Calculated properties

* Zr5TaRu8AlGa (P2/m, no. 10): GGA-PBEsol formation energy -0.63 eV atom⁻¹
* lithium iron tin oxide (LiFeSn2O6) (C2/c, no. 15): HSE (remark: not the ground state) minimum atomic pair distance r_min 1.922 angstrom